Computed values

When EtI adsorbed on bare Co(0001) (coverage 1.19 per nm², reacted: split into C2H5 (on Co) and I (on Co), 1 I-C bond opened) is calculated with vdW-DF2 (remark: the same calculation in r2SCAN+rVV10 missed its lab check; other products may be lower), the reactive adsorption energy from the gas (negative if exothermic) is -1.31 eV.
When a surface Al atom (bonded to 5 O; 1.2 Å below the adsorbate-free surface's top heavy atom) beside reacted SiI4 (split into I3Si (on Al and O) and I (on Al)) on clean α-Al₂O₃(0001) slab (θ = 0.73 nm⁻²) is calculated with r2SCAN+rVV10 (remark: other products may be lower), the shortest Al–O bond length is 1.75 Å and the d_max(Al–O) is 1.92 Å.